First-principles data

1. reaction of H₂O₂ with Si(OH)₃(Si(SiH₃)₃) in water to give H₂O and Si(OH)₃(OSi(SiH₃)₃), un-ionized molecules at 1 M in pure water, without explicit solvation: ωB97M-V/C-PCM//B3LYP-D4 (remark: checked against only a few measurements) G(products) − G(reactants) at 25 °C -509.4 kJ mol⁻¹
2. reaction H₂O₂ + SiF(OH)(GeH₃)₂ → H₂O + SiF(OH)(GeH₃)(OGeH₃) in aqueous solution, un-ionized molecules at 1 M in pure water, without explicit solvation: r²SCAN-D4/SMD//B3LYP-D4 (remark: checked against only a few measurements) G(products) − G(reactants) at 25 °C -465.8 kJ mol⁻¹
3. reaction H₂O₂ + AlCl₂(AsH₂)(H₂O) → H₂O + AlCl₂(OAsH₂)(H₂O) in aqueous solution, un-ionized molecules at 1 M in pure water, without explicit solvation: PBE0-D3(BJ)/SMD//B3LYP-D4 (remark: checked against only a few measurements) G(products) − G(reactants) at 25 °C -374.9 kJ mol⁻¹
4. the aqueous reaction H2O + Sc(OH)2(NHScF2(H2O))(H2O) → Sc(OH)2(NH2)(H2O) + ScF2(OH)(H2O), undissociated molecules at 1 mol/L in pure water, no explicit solvent: r²SCAN-D4/SMD//B3LYP-D4 (remark: checked against only a few measurements) G(products) − G(reactants) at 25 °C -49.2 kJ mol⁻¹
5. reaction CH₃C(O)OOH + Si(NH₂)₃(SiH₃) → CH₃COOH + Si(NH₂)₃(OSiH₃) in aqueous solution, un-ionized molecules at 1 M in pure water, without explicit solvation: PBE0-D3(BJ)/SMD//B3LYP-D4 (remark: checked against only a few measurements) G(products) − G(reactants) at 25 °C -520.9 kJ mol⁻¹
6. reaction S(O)₂(OH)(OOH) + Ge(OH)₂(GeH₃)₂ → H₂SO₄ + Ge(OH)₂(GeH₃)(OGeH₃) in aqueous solution, un-ionized molecules at 1 M in pure water, without explicit solvation: DLPNO-CCSD(T)/CBS//B3LYP-D4 plus ωB97M-V/SMD solvation (remark: checked against only a few measurements) G(products) − G(reactants) at 25 °C -405.6 kJ mol⁻¹
7. reaction HBr + Al(OH)₂(NH₂)(H₂O) → NH₃ + AlBr(OH)₂(H₂O) in aqueous solution, un-ionized molecules at 1 M in pure water, without explicit solvation: DLPNO-CCSD(T)/CBS//B3LYP-D4 plus ωB97M-V/SMD solvation (remark: checked against only a few measurements) G(products) − G(reactants) at 25 °C -11.2 kJ mol⁻¹
8. the aqueous reaction CH3C(O)OOH + Si(OH)3(Si(SiH3)3) → CH3COOH + Si(OH)3(OSi(SiH3)3), undissociated molecules at 1 mol/L in pure water, no explicit solvent: ωB97M-V/SMD//B3LYP-D4 (remark: checked against only a few measurements) G(products) − G(reactants) at 25 °C -510.7 kJ mol⁻¹, ΔrE (electronic) -517.7 kJ mol⁻¹
9. reaction H₂O + Ga(OH)₂(NHGaF₂(H₂O))(H₂O) → Ga(OH)₂(NH₂)(H₂O) + GaF₂(OH)(H₂O) in water, un-ionized molecules at 1 M in pure water, without explicit solvation: PBE0-D3(BJ)/SMD//B3LYP-D4 (remark: checked against only a few measurements) G(products) − G(reactants) at 25 °C 3.1 kJ mol⁻¹
10. reaction HCl + In(OH)₂(NHInF₂(H₂O))(H₂O) → In(OH)₂(NH₂)(H₂O) + InF₂Cl(H₂O) in water, un-ionized molecules at 1 M in pure water, without explicit solvation: ωB97M-V/SMD//B3LYP-D4 (remark: checked against only a few measurements) G(products) − G(reactants) at 25 °C -70.4 kJ mol⁻¹, ΔrE (electronic) -60.1 kJ mol⁻¹
11. reaction HF + Ge(OH)(GeH₃)₂(OGeH₃) → GeH₃(OH) + GeF(OH)(GeH₃)₂ in aqueous solution, un-ionized molecules at 1 M in pure water, without explicit solvation: r²SCAN-D4/SMD//B3LYP-D4 (remark: checked against only a few measurements; the continuum hydrates HF too weakly) G(products) − G(reactants) at 25 °C -39.5 kJ mol⁻¹
12. reaction HF + Si(OH)₃(SiH₂SiH₃) → SiF(OH)₃ + Si₂H₆ in aqueous solution, un-ionized molecules at 1 M in pure water, without explicit solvation: PBE0-D3(BJ)/SMD//B3LYP-D4 (remark: checked against only a few measurements; the continuum hydrates HF too weakly) G(products) − G(reactants) at 25 °C -139.9 kJ mol⁻¹
13. formation of Si(OH)₄ and TiF₃Cl from HCl and TiF₃(OSi(OH)₃) in an aqueous medium, un-ionized molecules at 1 M in pure water, without explicit solvation: LC-ωPBE-D3(BJ)/SMD//B3LYP-D4 (remark: checked against only a few measurements) G(products) − G(reactants) at 25 °C 6.2 kJ mol⁻¹
14. the aqueous reaction NH2OH + SiH3(GeH3) → GeH2(ONH2)(SiH3) + H2, undissociated molecules at 1 mol/L in pure water, no explicit solvent: PBE0-D3(BJ)/SMD//B3LYP-D4 (remark: checked against only a few measurements) G(products) − G(reactants) at 25 °C 20.3 kJ mol⁻¹
15. the aqueous reaction HF + Ge(GeH3)(OGeH3)3 → GeF(OGeH3)3 + GeH4, undissociated molecules at 1 mol/L in pure water, no explicit solvent: ωB97M-V/C-PCM//B3LYP-D4 (remark: checked against only a few measurements) G(products) − G(reactants) at 25 °C -38.7 kJ mol⁻¹
16. reaction HOCl + SiH(OH)₂(SiH₃) → HCl + Si(OH)₃(SiH₃) in aqueous solution, un-ionized molecules at 1 M in pure water, without explicit solvation: ωB97M-V/C-PCM//B3LYP-D4 (remark: checked against only a few measurements) G(products) − G(reactants) at 25 °C -364.1 kJ mol⁻¹